Computed values

[SevenNet-l3i5 (machine-learned potential)] Ca3HfMn2O9 in P-3m1 (remark: without LO-TO splitting): highest optical phonon frequency at Γ = 852 1/cm
[HSE06] epsilon-FeSi in P213, -4.5% biaxial strain in the (110) plane: cell volume per atom = 10 Å3/atom